{"formula": "Cu2SiSeTe2", "sg": "Cmc21", "case": "(010) surface, 3.5 Å film", "xc": "HSE06", "ionization energy [eV]": 5.5}
{"formula": "As2BaMg2", "sg": "I4/mmm", "case": "(100)-oriented surface, 17.2 Å film", "xc": "HISS+SOC", "ionization energy [eV]": 4.3}
{"formula": "LaTaO4", "sg": "Cmc21", "case": "(110) surface, 11.4 Å film", "xc": "N12-SX", "ionization energy [eV]": 6.6}
{"formula": "AlNaSe2", "sg": "I-42d", "case": "(110)-oriented surface, 4.7 Å film", "xc": "HSE06", "ionization energy [eV]": 6.1}
{"formula": "SrI2", "sg": "R-3m", "case": "sheet, 1 layer", "xc": "mBEEF", "ionization energy [eV]": 7.5}
{"formula": "Bi5Sb7", "sg": "Cm", "case": "(010)-oriented surface, 6.6 Å film", "xc": "PBEsol+D3(BJ)", "ionization energy [eV]": 4.6}
{"formula": "NaSbS2", "case": "(001) film, about 11 Å thick, with Li for the outermost Na", "xc": "HSE06", "ionization energy [eV]": 5.3}
{"formula": "Bi2S3Sb2Te3", "case": "neutral Te vacancy (VTe) (6-fold site) in a sheet, 20-atom cell", "xc": "optB86b-vdW", "ionization energy [eV]": 4.8}
{"formula": "ClHNiO", "sg": "R3m", "case": "(010)-oriented surface, 9.7 Å film", "xc": "HISS", "ionization energy [eV]": 8.3}
{"formula": "K3NiO2", "sg": "P42/mnm", "case": "(100)-oriented surface, 6.0 Å film", "xc": "r²SCAN", "ionization energy [eV]": 1.8}
{"formula": "Al2NP", "sg": "Pmc21", "case": "(110) surface, 6.0 Å film", "xc": "GGA-PBEsol", "ionization energy [eV]": 5.6}
{"formula": "BrHHfS", "sg": "R3m", "case": "isolated sheet, 1 layer", "xc": "HSE06+D3", "remark": "doubtful", "ionization energy [eV]": 7.2}
{"formula": "BiCuF2S", "sg": "Cmcm", "case": "(110)-oriented surface, 3.7 Å film", "xc": "HISS+SOC", "ionization energy [eV]": 7.0}
{"formula": "AlInO3", "sg": "R3c", "case": "(11-20)-oriented surface, 10.3 Å film", "xc": "r²SCAN", "ionization energy [eV]": 6.8}
{"formula": "vacancy-ordered double perovskite cesium hafnium bromide", "sg": "Fm-3m", "case": "(111)-oriented surface, 18.7 Å film", "xc": "HSE12s", "ionization energy [eV]": 7.2}
{"formula": "lithium ozonide (LiO3)", "sg": "Imm2", "case": "(100)-oriented surface, 5.4 Å film", "xc": "r²SCAN+rVV10", "ionization energy [eV]": 5.9}
{"formula": "LaMoO4", "sg": "C2/c", "case": "(010)-oriented surface, 17.2 Å film", "xc": "HSE06", "ionization energy [eV]": 4.2}
{"formula": "CdCu2S2Se2Si", "sg": "Fmm2", "case": "(110)-oriented surface, 8.3 Å film", "xc": "HSE06", "ionization energy [eV]": 6.1}
{"formula": "Ga3AlPAs3", "sg": "P3m1", "case": "(11-20) surface, 9.9 Å film", "xc": "AM05", "ionization energy [eV]": 5.1}
{"formula": "CaLiSn", "sg": "P-6m2", "case": "(11-20)-oriented surface, 9.7 Å film", "xc": "r²SCAN", "ionization energy [eV]": 3.5}
{"formula": "Se4Te2Zr3", "case": "neutral Se vacancy (VSe) (site 2 of 2) in a sheet, 27-atom cell", "xc": "HSE06", "remark": "doubtful", "ionization energy [eV]": 4.8}
{"formula": "CdHgSeTe", "sg": "R3m", "case": "(11-20) surface, 6.7 Å film", "xc": "LDA", "ionization energy [eV]": 5.5}
{"formula": "magnesium orthogermanate (Mg2GeO4)", "sg": "Fddd", "case": "(001)-oriented surface, 13.5 Å film", "xc": "vdW-DF2", "ionization energy [eV]": 7.2}
{"formula": "CBiO3", "sg": "R-3m", "case": "sheet, 2 layers", "xc": "rVV10", "ionization energy [eV]": 5.5}